Simulation summary

LAK on r2SCAN geometries predicts that an O atom (bonded to 1 In, 1 Ga and 2 Zn; 3.90 Å from the defect) at interstitial H (charge +1; as a hydroxyl; nearest metals Ga at 2.5 Å, Zn at 2.5 Å, Zn at 2.5 Å, Zn at 2.6 Å and Ga at 3.0 Å) in InGaZnO4 (amorphous) (remark: such values missed their lab check; a learned potential made the glass) has a NQCC C_Q for ¹⁷O of -2.57 MHz.